At the HSE06 level, a complex of a Ti dopant on a Hf site and a Zr dopant on a Hf site (Ti_Hf–Zr_Hf) in baddeleyite-type hafnium dioxide (charge +1, spin 1/2, about C1 symmetry, nucleus: O with 1 Ti at 2.06 Å, 1 Zr at 2.24 Å and 1 Hf at 2.27 Å, with the most spin) shows an isotropic hyperfine parameter a for ¹⁷O of -48.3 MHz, an electron–nuclear dipolar coupling constant T for ¹⁷O (A∥ = A_iso + 2T) of -122 MHz, a ¹⁷O NQCC of -13.8 MHz, an asymmetry of the EFG tensor of 0.25, a site spin magnetisation (Voronoi-cell integration) of 0.824 electrons and a local s-channel spin population (PAW-sphere projection) of 0.012 electrons. At the r2SCAN+rVV10 on rescaled r2SCAN geometries level, one Br atom captured by the Ni monovacancy in NiSi (nickel monosilicide) (space group Pnma, orthorhombic) (Br coordinated by 5 Ni and 3 Si, one Si displaced from its site onto the Ni sublattice, vacancy formation energy included, Br referenced to Br2 gas and removed Ni to elemental Ni) (remark: not checked against measurements) shows a heat of solution without zero-point correction of 5.41 eV and a solution energy E_sol with r²SCAN ZPE of 5.43 eV. At the HISS level, an O vacancy holding one H in amorphous In-Al oxide (In:Al = 2:1) (remark: a learned potential made the glass; not checked against measurements) shows a σ(Em,min) over sites, metal-bound H → OH, q = +1 of 0.20 eV. At the PBEsol level, a single W adatom on Cu(100) with Zn in a quarter of its top layer (remark: the same calculation in r2SCAN+rVV10 missed its lab check on metal adatoms; the adatom is metastable, as it's lower once it enters or rearranges the surface; functionals disagree on its spin; the added element's arrangement is assumed) shows an adatom adsorption energy E_ads (gas-phase atom as zero, negative if bound) of -3.992 eV. At the harmonic transition-state theory on optB88-vdW//rev-vdW-DF2 level, the step Si2H6* + F* → SiH3SiH2* + HF* on the C54 TiSi2(131) surface terminated by Si/Ti (setting a < b < c) (remark: the same calculation in rev-vdW-DF2 missed its lab check on barriers; an adsorbate has partly split) shows a log10 of the site-normalized backward rate constant in s⁻¹ at unit coverages, 300 °C of 3.6. At the r2SCAN with half a core hole level, an O atom (neighbours Zn at 1.98 Å (which has 5 O), In at 2.06 Å (5 O), In at 2.11 Å (5 O)) in amorphous In-Ga-Zn oxide (In:Ga:Zn = 4:1:1) (defect-free, quenched sample 7, rearranged to a lower form, 1 eV broadening, energy scale calibrated to ZnO's measured peak) (remark: such values missed their lab check; a learned potential made the glass) shows a X-ray absorption onset E_onset at the O K edge (0.25 Mb criterion) of 531.13 eV, a centre of gravity of the oxygen K-edge X-ray absorption spectrum over 528–548 eV of 538.47 eV, an O K-edge NEXAFS peak position (1st of 3) of 534.4 eV, a photon energy of O K-edge absorption peak 2 of 3 of 537.5 eV and an O K-edge XAS peak energy E_peak (3rd of 3) of 543.9 eV. According to B3LYP-D4/C-PCM, the intermediate in the aqueous oxidation of the Si-Si bond of SiH(SiH3)F-SiH3 (a cluster model of silicon) by H2O2 with HF (3 further explicit waters, etchant at 1 mol/L, its parts already together, multistep oxidation; at this point: adduct) has a d(Si–Si) for the bond to the leaving group of 2.352 Å, a Si-O bond length (entering group) of 2.058 Å and an angle between the newly formed bond and the leaving-group bond of 89 degrees. According to r2SCAN on r2SCAN+rVV10 geometries, the reaction Zn-O + NH3 → Zn-NH2 + H-O of one molecule with one Zn-O bond in amorphous ZnSnO3 (at one 1.96 Å bond picked for a low product, with the attacked Zn bonded to 4 O, and the leaving O to 3 Zn and 1 Sn at angles of 98°, 109° and 148° to the bond) (remark: barely checked against measurements; a learned potential made the glass; other bonds change too; probably about 0.2 eV too low, to judge by coupled cluster on molecules; the search is unsure in glasses with a metal; the attacked bond doesn't fully break; includes a lasting rearrangement of the glass) has a TS energy (relative to the isolated molecule and bare glass) of 1.97 eV. At the r2SCAN level, an O atom (bonded to 2 Ga and 1 Zn; 3.73 Å from the defect) at interstitial H (charge -1; as H on metal; nearest metals Zn at 1.7 Å, Zn at 1.8 Å, Zn at 1.9 Å, Ga at 3.5 Å and In at 3.5 Å) in amorphous In-Ga-Zn-O (In:Ga:Zn = 2:1:3) (remark: such values missed their lab check; a learned potential made the glass; usually not the lowest form at this charge; includes a lasting rearrangement of the glass) shows an electric quadrupole coupling constant C_Q of the O-17 nucleus of 4.08 MHz and an asymmetry ηQ of the quadrupole coupling tensor of 0.39. According to DD-PBE0 on HSE06 geometries, the Rh interstitial (Rh_i) in beta-trisilicon tetranitride (charge 0, spin 1/2, about C1 symmetry, nucleus: Rh with 4 N at 2.38 to 2.58 Å and 2 Si at 2.52 to 2.72 Å, part of the defect and with the most spin) (remark: transition-metal guests' couplings missed their lab check; the orbital term is left out, and may be large) has an isotropic hyperfine constant a_iso of rhodium-103 of 87.1 MHz and an anisotropic ¹⁰³Rh hyperfine constant b (A∥ = a + 2b) of -21.5 MHz. According to r2SCAN on r2SCAN+rVV10 geometries, a surface Si atom (bonded to 3 Si, and to F of the adsorbate; 2.0 Å below the adsorbate-free surface's top heavy atom) beside reacted TaF5 (turned into ClF5Ta (with Cl from the slab, on Si)) on silicon (100) surface in the 2×1 reconstruction with one chlorine atom bonded to each dimer atom (adsorption density 0.85 nm⁻²) (remark: other products may be lower) has a ground-state Bader charge of Si of 0.59 e and a Q_Bader of Si (final state, incl. core-hole charge) of -0.29 e. According to HSE06 on r2SCAN geometries, migration of the Ni interstitial in W2N (ditungsten nitride) (space group I41/amd, tetragonal) (remark: not checked against measurements; the host's order may not be its lowest; a lower, disordered structure isn't counted; a hybrid on so coarse a k-mesh is unreliable in a metal) has a barrier to long-range 3D migration of 2.24 eV. At the r2SCAN level, O_i near the a-HfO2/a-InGaZnO4 interface (0.7 Å into the amorphous InGaZnO4 from interface 2, bonded to 1 Hf + 1 In + 1 O at charge +1, bonded to 2 Hf + 1 In at charge -2, Fermi level at the VBM of amorphous InGaZnO4, against O2 molecules) (remark: one site in one model; the defect moves or rebonds away from this site; not checked against measurements) shows a defect formation energy E_f for q = -2 of 3.29 eV. According to G0W0 from r2SCAN + r2SCAN relaxation energies, a Ni dopant on a Sn site (Ni_Sn) in Zn2SnO4 (dizinc stannate) (space group P4122, tetragonal) (remark: less sure for a partly filled d or f shell; the host's gap may be too narrow; not converged with the cell's size; not checked against measurements) has an acceptor ionization energy (0/−1) of 2.46 eV. At the PBEsol ΔSCF on r2SCAN+rVV10 geometries level, a Si atom (bonded to 3 C and N) of intact adsorbed SiMe3(NMe2) on adsorbate-free 4H-SiC(11-20) surface (adsorption density 0.93 nm⁻²) (remark: not checked against measurements; at best metastable, as a reacted form is lower) shows a Si 2p3/2 binding energy shift with respect to Si bound to one N and 3 C in gaseous (dimethylamino)trimethylsilane of 0.86 eV. According to PBEsol with a finer k-mesh on r2SCAN+rVV10 geometries, a short-circuited Mo(110)/wurtzite Al0.67Sc0.33N(0001)/Mo(110) capacitor (8 cation planes thick, ordered alloy with zigzag chains of the rarer cation, bcc Mo strained to fit the film, abrupt single-domain model, with Al in place of the metal of the electrode's first plane at its top interface, polarized away from the top interface) (remark: the same calculation in HSE06 missed its lab check; an electrode reconstructed) has an EC − EF at the interface that the polarisation points away from of 0.51 eV, an electron barrier height for polarization directed toward the interface of 1.20 eV, a hole Schottky barrier height with polarization pointing away from the interface of 2.42 eV and a hole SBH at the interface on the head side of the polarization vector of 1.72 eV. According to HSE06, a complex of a Zr dopant on an Al site and a Zr dopant on an Al site (Zr_Al–Zr_Al) in alpha-aluminium oxide (charge +1, spin 1/2, about D3 symmetry, nucleus: O with 2 Al at 1.86 Å and 2 Zr at 2.16 Å, 2.16 Å from the atom with the most spin, mean of 3 alike) has a spin-up minus spin-down p occupation in the atom's PAW sphere of 0.015 electrons. According to PBEsol (partly with r2SCAN force constants) + T-matrix and Boltzmann transport, the C interstitial (C_i) in zinc-blende indium(III) phosphide (charge state +2, free-carrier scattering neglected, defect concentration 1 × 10²⁰ cm⁻³) (remark: the same calculation in r2SCAN missed its lab check on dopants that give free carriers; the defect's scattering is probably a little low; from a small supercell, whose images affect the defect strongly) has a κL (300 K, massless defect, IFC perturbation only) of 12.5 W m⁻¹ K⁻¹. At the harmonic transition-state theory on RPBE//rev-vdW-DF2 level, the reaction Ni(EtCp)2* → Ni(EtCp)* + (EtCp)* on Al/Ni-terminated NiAl(110) precovered with 1.8 CH3CH(CH2)CH3 per nm² (1.64 nm² cell) (remark: DFT didn't follow the whole path; may be too fast, as any rise to the separated fragments isn't counted) shows a log10 of the reactive sticking coefficient at 300 °C, neglecting site blocking by the layer of -21.2. According to r2SCAN+rVV10, the C interstitial (C_i) in 3R-molybdenum(IV) sulfide has a shortest C–S bond length, q = -1 of 1.66 Å and a shortest C–S bond length, q = -2 of 1.68 Å. According to DD-RSH-CAM, Si on S's site in 1T-HfS2 (space group P-3m1) (remark: this charge state isn't settled) has a shortest Si–Hf bond length, q = -1 of 2.63 Å, an off-center distance of the Si dopant, charge state -1 of 0.32 Å, a shortest Si–Hf bond length, q = -2 of 2.57 Å and an off-center distance of the Si dopant, charge state -2 of 0.28 Å. At the RPBE//rev-vdW-DF2 level, (CH3)2NNH2(ads) on Mo(110) precovered with cyclopentadienyl (Cp) groups at 2.3 per nm² (slab area 1.75 × 10⁻¹⁴ cm² per cell) (remark: the same calculation in rev-vdW-DF2 missed its lab check on clean surfaces; the clean surface's cell may differ in width) shows a coverage-induced change in adsorption energy from the clean surface (positive if weaker) of 1.05 eV. At the r2SCAN ΔSCF on r2SCAN+rVV10 geometries level, a C atom (bonded to N and 2 C, and to Ir of the surface; one of 2 alike) of intact adsorbed benzotriazole on clean Ir(111) surface (adsorption density 0.98 nm⁻²) (remark: not checked against measurements) shows a core-level C 1s binding-energy shift (relative to C bonded to N and 2 C in gaseous benzotriazole, a mean over 2 such atoms, after adding the adsorbate-free surface's work function) of -0.63 eV, an initial-state part of the C 1s shift (relative to C bonded to N and 2 C in gaseous benzotriazole, a mean over 2 such atoms, after adding the adsorbate-free surface's work function) of 2.30 eV and a final-state (screening) part of the C 1s shift (relative to C bonded to N and 2 C in gaseous benzotriazole, a mean over 2 such atoms, after adding the adsorbate-free surface's work function) of -2.93 eV. According to r2SCAN ΔSCF on r2SCAN+rVV10 geometries, a C atom (bonded to 3 H and C) of intact adsorbed Si(nPr)(OMe)3 on hydroxylated (-111) face of monoclinic-phase ZrO2 bearing 4.5 bridging OH groups per square nanometer (adsorption density 0.75 nm⁻²) (remark: not checked against measurements; a bond of the surface opens) has a core-level C 1s binding-energy shift (relative to C bonded to 3 H and C in gaseous Si(nPr)(OMe)3) of -0.11 eV, an initial-state part of the C 1s shift (relative to C bonded to 3 H and C in gaseous Si(nPr)(OMe)3) of 0.67 eV and a final-state (screening) part of the C 1s shift (relative to C bonded to 3 H and C in gaseous Si(nPr)(OMe)3) of -0.78 eV. At the ωB97X-D3(BJ) level, the transition state for the gas-phase protolysis reaction SiF4 + CH3SH → SiF3SCH3 + HF (singlet PES) shows a length of the forming H–F bond of 1.21 Å and a Mayer bond order (MBO) of the H–F bond being formed of 0.37. At the r2SCAN ΔSCF on r2SCAN+rVV10 geometries level, a Zn atom (bonded to 2 C, and to O and 2 Zn of the surface) of intact adsorbed ZnEt2 on hydroxylated wurtzite ZnO(0001), with 5.6 bridging OH per nm² (coverage 0.92 per nm²) (remark: its lab check passed, but had no case like this; the slab has an unscreened polarization field; the slab's own field lowers the top's lines by roughly 0.2 eV against the substrate's; at best metastable, as a reacted form is lower; a bond of the surface opens) shows a zinc 2p3/2 core-electron binding energy shift (ΔCEBE) from the same level in the substrate of 1.12 eV and an initial-state component of the Zn 2p3/2 binding energy shift with respect to the substrate line of 1.60 eV. At the ωB97X-D3(BJ) level, the transition state of the gas-phase ligand exchange MoH2(EtCp)2 + AlH3 → MoH3(EtCp) + AlH2(EtCp) (spin multiplicity 1, reaction step 2/2) shows a molybdenum–carbon distance for the bond that the reaction cleaves of 2.24 Å, a molybdenum-carbon bond order from Mayer analysis for the bond that the reaction breaks of 2.38, an aluminum–hydrogen distance for the bond that the reaction cleaves of 1.91 Å, an aluminum-hydrogen bond order from Mayer analysis for the bond that the reaction breaks of 0.25, a r(Mo–H) for the bond made in the reaction of 1.69 Å and a Mayer bond order (MBO) of the Mo–H bond created during the reaction of 0.65. At the r2SCAN level, an N dangling bond backed by three Ga, with the N replaced by S, near the SiO2/polar GaN interfaces (1.1 Å inside GaN from interface 2, SiO2/GaN on the (000-1) N face) (remark: one site in one model; a metastable level in HSE06; the defect moves or rebonds away from this site; the same calculation in HSE06 missed its lab check) shows a (+2/+1) charge transition level above the VBM of GaN of 0.71 eV. At the RPBE//r2SCAN+rVV10 level, the reaction LaCl3* + CO(g) → LaCl3(CO)* at a top La atom (originally bonded to 6 O) on hexagonal La2O3(0001) with no adsorbed species (periodic surface cell, 1.20 nm² in area) (remark: not checked against measurements; a state may be metastable) shows a ΔE of ligand uptake of 0.27 eV. At the r2SCAN+rVV10 level, a C atom (bonded to H and 2 C, and to 2 Co of the surface; one of 2 alike) of intact adsorbed (benzene)(1,3-cyclohexadiene)ruthenium on bare Co(0001) (coverage 1.19 per nm²) (remark: partly dissociated, with a bond stretched by over 18%) shows a C-H bond distance of 1.15 Å, a shortest C–C bond length of 1.46 Å, a longest C–C bond length of 1.50 Å, a shortest C(adsorbate)–Co(surface) bond length of 2.03 Å, a d_max(C–Co) to the surface of 2.15 Å and a vertical offset Δz from the highest non-H atom of the pre-adsorption surface of 1.8 Å. At the rev-vdW-DF2//r2SCAN+rVV10 level, the reaction O-H* + O-Ni(iPr-amd)* → (O)2Ni* + HiPr-amd (later ligand exchange; following O-H* + Ni(iPr-amd)2 → O-Ni(iPr-amd)* + HiPr-amd; the grafted Ni is bonded to one O of the surface; iPr-amd = N,N'-diisopropylacetamidinato) on amorphous SiO2 with 4.1 OH/nm² (slab model with a 1.45 nm² lateral cell) (remark: not checked against measurements; may be largely strain; one patch of a glass that a learned potential made) shows an overall reaction energy, products separated of 2.09 eV, a ΔEr to the adsorbed product state, prior to desorption of -0.16 eV and an E_des (product) of 2.25 eV. According to r2SCAN on r2SCAN+rVV10 geometries, the reaction Si-N + HBr → Si-Br + H-N of one molecule with one Si-N bond in amorphous SiOCN network in which 11% of the atoms are hydrogen (simulation cell Si40O40N18C10H14) (a single 1.73 Å bond taken as typical, Si under attack has 3 Si–O and 1 Si–N bonds, leaving N bridges 3 Si with angles of 115° and 122° to the attacked bond) (remark: barely checked against measurements; the glass is a bond-switching model; probably about 0.2 eV too low, to judge by coupled cluster on molecules; the highest of 2 saddles) has a TS energy (relative to the isolated molecule and bare glass) of 2.23 eV and an activation barrier ΔE‡ referenced to the molecule's most stable precursor state at the bond of 2.38 eV.